alpha-Sn (Fd3̄m) | HSE12s | density of states within about 0.2 eV of the Fermi level: 0.011 states/eV per atom
MgCu₂S₂ (R3̄m), lattice fixed to that of MgCu₂Se₂ | TASK | calculated band gap: 1.42 eV
Mg₃SSe₂ (Immm), (001) plane strained biaxially by +2%, remaining dimensions unchanged | HSE06+BSE | refractive index at 589 nm with excitons: 2.662
K₂ScRuO₆ (Fm3̄m), lattice fixed to that of K₂LaRuO₆ | PBEsol+DMFT | calculated band gap: 0.00 eV
Zn₂TiO₄ (C2/m), lattice fixed to that of Zn₂HfO₄ | PBEsol+U | calculated band gap: 2.56 eV; vs experiment: unstrained Zn2TiO4 (cubic inverse spinel, Fd-3m): optical gap = 3.56 eV (direct Tauc plot, phase assigned within multiphase powder, diffuse reflectance Tauc plot)
Y₂InP (C2/m) | LDA | density of states within about 0.4 eV of the Fermi level: 0.523 states/eV per atom
Pb₄CdTe₃Se₂ (C2/m) | r²SCAN | mean distance from Te to its 6 nearest neighbours: 3.199 Å | mean distance from Se to its 6 nearest neighbours: 3.109 Å
Ba₂Zn₂Al (Immm), lattice fixed to that of Sr₂Zn₂Al | GGA-PBEsol | lowest optical phonon at the zone centre (negative if imaginary): 62.32 cm⁻¹
Ni₃Ag₂Bi (P6̄m2), lattice fixed to that of Ni₃In₂Bi | r²SCAN (remark: without LO-TO splitting) | highest zone-center phonon: 215 cm⁻¹
In₇Sn₂ (P3̄1m), ε_biax = -0.8% in the (112̄0) plane | HSE12s (remark: doubtful) | density of states within about 0.2 eV of the Fermi level: 0.417 states/eV per atom
ordered Hf₁.₂₅Zr₀.₇₅S (Cm) | HSE06 | volume: 19.6 Å³ per atom
Ga₄N₃As (Pmm2) | PET-OMAD-S (machine-learned potential) | formation energy: -0.34 eV per atom
HfZrInN (P3̄m1) | mBEEF | density of states within about 0.2 eV of the Fermi level: 0.363 states/eV per atom
Na₂Mg₂AsBi (P4mm) | HSE06 | electron effective mass: 0.10 electron masses
Sr3Ta2O8 (R-3m), on the lattice of Ba3Ta2O8 | GGA-PBEsol | lowest optical phonon at the zone centre (negative if imaginary): -97.13 cm⁻¹ | mean electronic relative permittivity: 3.476 | long-wavelength refractive index (mean over directions): 1.865 | birefringence (extraordinary less ordinary index): 0.033
NaS₂F₂ (C2/m) | GGA-PBEsol | bulk modulus: 29 GPa